First-principles data

When Sn_Pd in a-Pd80Si20 (averaged over sites) is calculated with r2SCAN (remark: this method missed its lab check; a learned potential made the glass; some hops differ from the host atom's; sites were chosen for an easy hop of the host's atom), the activation energy of the vacancy hop relative to that of Pd itself (difference in barriers minus vacancy binding) is -0.44 eV.
When Ga_Pd in a-Pd80Si20 (averaged over sites) is calculated with RPBE on r2SCAN geometries (remark: the same calculation in r2SCAN missed its lab check; a learned potential made the glass; some hops end in hardly any well; only 1 site gave a value; sites were chosen for an easy hop of the host's atom), the activation energy of the vacancy hop relative to that of Pd itself (difference in barriers minus vacancy binding) is -0.15 eV.